First-principles data

Task: estimate the DFT-HSE06 result for C5 Si3 Ta1 Ti1 (No. 156).
Answer: density of states within about 0.2 eV of the Fermi energy 0.202 states/eV per atom